Computed values

When K₂MgCoH₆ (P-3m1) is calculated with MACE-MPA-0 (machine-learned potential), the formation energy per atom is -0.27 eV/atom. We ran TASK on CaP2O4 (I4/mmm) and found that its direction-averaged hole mass mh (harmonic mean) is 0.729 m_0.